Calculated properties

## gaseous In(OH)(Me-amd)2, name: bis(N,N'-dimethylacetamidinato)(hydroxo)indium
ωB97M-V//ωB97X-D3(BJ) results
In 5p AO contribution to the excess-electron MO (rearranged anion): 35 %
In 5s AO contribution to the excess-electron MO (rearranged anion): 33 %
N 2p AO contribution to the excess-electron MO (rearranged anion): 10 %
O 2p AO contribution to the excess-electron MO (rearranged anion): 10 %
contribution from outside the free atoms' occupied shells to the added electron's orbital in the rearranged anion: 5 %
rms radius of the added electron's orbital after rearrangement of the anion: 2.1 Å